Calculated properties

KInS2 (11-20) surface (space group R-3m), film thickness 7.9 Å by DFT (PBE) => electron affinity 2.85 eV
YAl4N5 (100) surface (space group C2/m), film thickness 8.7 Å by DFT (PBEsol) => electron affinity 4.81 eV
ScN, (001) thin film, ~14 Å thick, outermost Sc replaced by Al by DFT (PBEsol) => electron affinity 5.22 eV
Al3PAs2 (space group I-4m2), (100) surface, 8.0 Å film by DFT (PBE) => electron affinity 4.25 eV